Computed values

ωB97X-D3(BJ) predicts that the gas-phase silylation reaction Zr(N(CH₃)₂)4 + Si₂H₆ → Zr(N(CH₃)₂)3(SiH₃) + SiH₃N(CH₃)₂ has a newly formed Zr–Si bond distance in product 1 of 2.74 Å, a Mayer bond order of the new Zr-Si bond in the first product of 0.88, a Hirshfeld partial charge on the Zr atom of the first product of 0.56 e, a r(Si–N) for the bond formed in the second product of 1.72 Å, a Mayer's bond order for the new silicon-nitrogen bond in the second-listed product of 1.11 and a Hirshfeld charge at the Si center of the second product of 0.34 e.